[PET-MAD-S 1.6 (machine-learned potential)] molybdenum tungsten sulfide (Mo2WS9) [P-3m1]: lowest optical phonon frequency at Γ (imaginary shown as negative) = 10.16 cm^-1